| Crystal | Space group | Case | Theory | Result |
|---|---|---|---|---|
| BiMn2SbO6 | R3 | spins alternating (0001) planes | GGA-PBE | ρ_calc 7.067 g cm⁻³; mean nearest-neighbour distance 2.008 Å |
| antiperovskite Ca3SnO | #221 | biaxially strained by -1.5% in the (001) plane | GGA-PBE | strain energy 3.784 meV atom⁻¹; avg. in-plane stress (+ = tension) -1.895 GPa |